Calculated properties

DFT (r2SCAN) gives GaIrLiNb (F-43m, #216) a cell volume per atom of 14.4 Å³/atom.